Task: estimate the r2SCAN+rVV10 result for a surface O atom (bonded to C and Si, and to Al of the adsorbate; 0.9 Å below the adsorbate-free surface's top heavy atom) beside reacted AlMe3 (split into C2H6Al (on O) and C2H6 (with CH3 from the slab, with no bond to the surface)) on α-cristobalite SiO2(101) slab carrying 4.9 OCH3 per nm² of surface (adsorbate coverage of 0.61 per nm²) (remark: other products may be lower).
Answer: length of the O–C bond 1.46 Å, length of the O–Si bond 1.67 Å and O–Al bond length to the adsorbate 2.04 Å

Task: estimate the r2SCAN+rVV10//rev-vdW-DF2 result for the reaction Al(EtCp)(CH3)2* → Al(CH3)2* + (EtCp)* on Al-terminated Ni2Al3(10-11) (remark: this method puts whole depositions too far uphill; an adsorbate's ring lies on the surface, and has nearly left its metal).
Answer: energy change of the surface reaction, each species adsorbed on its own -0.51 eV

Task: estimate the RPBE-D3//r2SCAN+rVV10 result for B2H6 on bare La2O3(0001) in its hexagonal polymorph (coverage 0.83 per nm², reacted: 1 of its B on 1 O, 3 of its H on 1 La, 1 of its B on 1 La, rearranged, and in the adsorbate 1 B-H bond opened) (remark: not checked against measurements; other products may be lower).
Answer: ΔE_ads, reactive, from the gas phase (exothermic < 0) -1.38 eV

Task: estimate the r2SCAN result for GaN in F-43m (under uniaxial tension along [100], all other stress components relaxed) (remark: this method missed its lab check; in r2SCAN an instability sets in before the peak).
Answer: ideal tensile strength (ITS, first local maximum in true stress) 76.0 GPa and theoretical strength as a fraction of the modulus of elasticity E 0.427

Task: estimate the r2SCAN-D4//ωB97X-D3(BJ) result for the product complex of the gas-phase ligand exchange Cu(acac)2 + Al(CH3)3 → Cu(acac)(CH3) + Al(acac)(CH3)2 (doublet; acac: acetylacetonate) (remark: not checked against measurements).
Answer: enthalpy at 298 K with respect to the infinitely separated reactants -141.4 kJ mol⁻¹

Task: estimate the r2SCAN-D4/SMD//B3LYP-D4 result for the Si-Si bond-breaking attack of NH2O⁻(aq) on the SiH2(OH)-SiH3 cluster model of silicon (explicit solvation by 3 further H2O, 1 mol dm⁻³ etchant, by an associative mechanism) (remark: this method missed its lab check).
Answer: ΔG of the product complex vs. separated reactants (25 °C) -100.4 kJ mol⁻¹

Task: estimate the optB88-vdW//rev-vdW-DF2 result for the surface dissociation step SiFI2* + * → SiFI* + I* on Co/Si-terminated CoSi2(110) (remark: not checked against measurements).
Answer: energy change of the surface reaction, each species adsorbed on its own -0.13 eV

Task: estimate the PBEsol ΔSCF on r2SCAN+rVV10 geometries result for a C atom (bonded to 3 H and C) of intact adsorbed BuOH on pristine Co(0001) (adsorbate coverage of 1.19 per nm²) (remark: its lab check passed, but had no case like this; the hole is probably overscreened in this small cell).
Answer: C 1s BE (vs. EF, one-point calibration to experiment) 284.67 eV

Q: What does PBEsol give for the band of the antisymmetric Ge-Cl stretch of Cl bonded to Ge (2 modes per cell) at the reacting site after the step GeCl4(g) → GeCl3* + Cl* (at two bonded surface atoms (bare Si and bare Si)) on Si(110) slab with H atoms on the remaining surface sites (simulation cell of 1.3 nm²) (remark: not checked against measurements; the product may have lower forms; rough, from few k-points)?
A: The integrated IR absorption intensity per cell, summed over both in-plane polarisations is 190 km/mol.

Q: What does r2SCAN give for a Zn atom (bonded to 5 O; 3.76 Å from the defect) at an O vacancy with one H 3.4 Å away (charge -1; as H on metal; the missing O was bonded to 2 Ga and 2 Zn; the metals nearest to the vacant site are Zn at 1.3 Å, Zn at 1.6 Å, Ga at 2.3 Å, In at 2.8 Å and Ga at 3.2 Å) in non-crystalline InGaZnO4 formed by cooling at 3 kelvin per picosecond (remark: not checked against measurements; a learned potential made the glass; it may ionize in a larger cell; metals trap two of the electrons, and in HSE06 such forms are almost never as stable as charge +1; without the cell's charged background, about 0.2 eV higher per unit of positive charge; with the core hole its sign may differ)?
A: The initial-state Zn 1s core-level binding energy shift relative to the Zn average in the defect-free film is 0.14 eV and the Zn 1s binding energy shift without final-state effects, relative to the same atom in the absence of the defect is -0.04 eV.

Task: estimate the rev-vdW-DF2 result for the dissociation of adsorbed SiH3Cl into adsorbed SiH2Cl and H on CO-precovered Ni/Si-terminated NiSi(111) (8.6 CO/nm²) (A = 1.16 nm²) (remark: the surface itself rearranges).
Answer: r(Si···H) of the scissile bond in the transition structure 1.85 Å, ν_imag of the transition state (magnitude, slab frozen) 117 cm^-1, transition-state net Bader charge of the adsorbate -0.33 e and ZPE correction to Ea,fwd -0.07 eV

Task: estimate the BEEF-vdW on rev-vdW-DF2 geometries result for an ordered monolayer of the carboxylic acid C12H24O3 (R-COOH → RCOO* + ½ H2, R = 11-hydroxyundecyl) on clean NiAl(110) surface (remark: not checked against measurements; a small difference, which magnifies errors).
Answer: reaction energy per additional molecule as coverage goes from 3.46 to 4.33 nm⁻² (negative if favourable) -2.3 eV

Q: What does BEEF-vdW on rev-vdW-DF2 geometries give for an ordered monolayer of the carboxylic acid C12H24O3 (R-COOH → RCOO* + ½ H2, R = 11-hydroxyundecyl) on clean TiN(100) surface (surface density 3.2 molecules per nm², 2 in each cell) (remark: this kind of calculation missed its lab check; such changes were mostly too negative)?
A: The work function shift relative to the uncoated surface is 0.06 eV.

Q: What does PBEsol give for the nonpolar Pbcn phase of HfO2 with 6.25% cation-site Gd and 3.12% anion-site F substitution (relaxed lattice parameters and positions (zero stress), one Hf30Gd2O62F2 SQS, no configurational averaging) (remark: not checked against measurements)?
A: The total energy difference with respect to the polar Pca2_1 polymorph is 71.7 meV per formula unit.

Q: What does PBE0-D3(BJ)/SMD//B3LYP-D4 give for the cleavage of the Si–O bond by H3PO4 in water for the Si(OH)2F-OSiH3 cluster model of SiO2 (microsolvated by 4 extra waters, 1 mol/L etchant, associative route, not the most favorable path found) (remark: this method missed its lab check)?
A: The ΔG‡(25 °C, largest rise from reactants or any earlier minimum) is 61.5 kJ mol⁻¹.

Q: What does ωB97X-D3(BJ) give for an intermediate of the gas-phase insertion NiCl2 + SiF2 → Ni(SiClF2)Cl (triplet, with both the old and the new bonds)?
A: The entropy relative to the separated reactants at 298 K and 1 bar is -132.5 J/(mol K), the sum of Hirshfeld atomic charges Σq over the fragment from reactant 1 is -0.05 e and the total spin population on the atoms of the first reactant is 1.75.

Q: What does rev-vdW-DF2 with spin-orbit coupling give for a bilayer of GaSe-type GaInTe2 (Te-Ga-In-Te from the bottom) on GaSe-type GaInTe2 (Te-In-Ga-Te from the bottom) in AbbA BaaB stacking (bottom-up stacking notation, uppercase anions) (remark: not checked against measurements)?
A: The VB maximum position w.r.t. the vacuum above the slab (at 0.08 of the Γ→K segment) is -5.110 eV, the wavefunction weight on layer 1 from the bottom at the valence band edge Ev is 50 %, the wavefunction weight on layer 2 from the bottom at the valence band edge Ev is 50 %, the conduction band minimum at M relative to the top vacuum level is -4.472 eV, the fraction of the CBM state localized on layer 1 from the bottom is 50 % and the fraction of the CBM state localized on layer 2 from the bottom is 50 %.

Q: What does r2SCAN on r2SCAN+rVV10 geometries give for a free-standing Hf0.5Zr0.5O2 slab (parent phase: antipolar orthorhombic Pbca, orientation: (100), cation layers: 6) (2 peroxo-type O adatom(s) per 27 Å² surface cell on each side, layer-by-layer Hf/Zr ordering, indices of the 10.0 × 5.2 × 5.1 Å bulk cell) (remark: not checked against measurements)?
A: The surface energy γ (mean of both faces, relative to the crystal and free O2 at 0 K) is 2.18 J m-2, the excess energy over the bulk monoclinic (P21/c) polymorph and free O2 molecules at 0 K is 643.1 meV per cation, the relative energy of the parent bulk polymorph, referenced to bulk monoclinic P21/c is 40.9 meV per cation and the absolute vacuum-level difference between the two surfaces is 0.01 eV.

Task: estimate the r2SCAN on HSE06 geometries result for the Sc_Zr-Va_O associate in monoclinic ZrO2 in P21/c (charge +2, spin 1/2, on the O site with 3 Zr at a mean 2.09 Å, about C1 symmetry, nucleus: Sc with 6 O at 2.04 to 2.17 Å, part of the defect, 2.17 Å from the atom with the most spin).
Answer: ∫(ρ↑ − ρ↓) dV over the atom's Voronoi cell -0.011 electrons

Task: estimate the r2SCAN ΔSCF on r2SCAN+rVV10 geometries result for a C atom (bonded to N and 3 C; one of 2 alike) of intact adsorbed SiH2(NHtBu)2 on (2×2)-O/Ru(0001) (0.25 ML, hcp hollow) (adsorbate coverage of 0.57 per nm²) (remark: its lab check passed, but had no case like this; at best metastable, as a reacted form is lower).
Answer: C 1s BE (vs. EF, one-point calibration to experiment) 285.76 eV

Q: What does r2SCAN+rVV10 give for a surface Zn atom (bonded to 3 O, and to O of the adsorbate; level with the adsorbate-free surface's top heavy atom) beside intact adsorbed MoO2Cl2 on clean wz-ZnO(10-10) surface (adsorbate coverage of 0.75 per nm²) (remark: partly dissociated, with a bond stretched by over 18%; at best metastable, as a reacted form is lower)?
A: The shortest Zn-O bond distance is 1.86 Å, the maximum Zn–O bond length is 2.00 Å and the Zn–O bond length to the adsorbate is 1.98 Å.

Q: What does PBEsol on r2SCAN geometries give for Ca diffusion via vacancies in Nb4N3 in I4/mmm (replacing niobium, with a niobium-site vacancy as its partner) (remark: not checked against measurements; activation energies built on it missed their lab check)?
A: The migration barrier within the (001) plane is 3.45 eV, the upper bound on the barrier to 3D long-range migration, Em is 4.78 eV and the highest saddle-point energy for solute jumps, relative to the most stable solute–vacancy pair is 3.35 eV.

Q: What does LAK ΔSCF on r2SCAN geometries give for a Zn atom (neighbours O at 1.91, 1.95 and 1.99 Å; H at 1.71 Å; nearest metal Zn at 2.82 Å; 1.71 Å from the defect) at an O vacancy holding two H (charge 0; as two H on metals; the missing O was bonded to 4 Zn; nearest metals Zn at 1.7 Å, Zn at 2.0 Å, Zn at 2.1 Å, Zn at 2.6 Å and In at 3.1 Å) in amorphous In-Zn mixed oxide with a molar In-to-Zn ratio of 1:5 (remark: not checked against measurements; a learned potential made the glass)?
A: The Zn 2p chemical shift in binding energy, referenced to the average of all Zn sites in the defect-free film is 0.13 eV.

Q: What does r2SCAN give for an In atom (bonded to 6 O; 3.45 Å from the defect) at an O vacancy holding two H (charge +2; as one H on metal and a hydroxyl; the missing O was bonded to 2 In, 1 Ga and 1 Zn; nearest metals In at 2.2 Å, Zn at 2.2 Å, In at 2.3 Å, Ga at 2.3 Å and In at 3.4 Å) in a-InGaZnO (In:Ga:Zn = 5:1:3) (remark: such values missed their lab check, which had only other elements; a learned potential made the glass; the sign means little, as η is near 1)?
A: The ¹¹⁵In NMR quadrupolar coupling parameter C_Q is 173 MHz and the asymmetry parameter of the nuclear quadrupole interaction is 0.94.